NaCd₂ScCl₈ (space group No. 10); r2SCAN+rVV10; average Bader volume per Na atom 8.7 Å^3; average Bader volume per Cd atom 16.0 Å^3; average Bader volume per Sc atom 9.7 Å^3; average Bader volume per Cl atom 29.8 Å^3